Simulation summary

Ti6Ru6OsAl (space group C2/m) by r2SCAN => E_form -0.85 eV/atom
Bi2B3Br3 (space group P1), no spin by r2SCAN+rVV10 => calculated E_gap 1.71 eV